Calculated properties

crystal  symmetry  method  formation energy per atom [eV atom⁻¹]
HfMo3CN3  No. 38  PBEsol  -0.61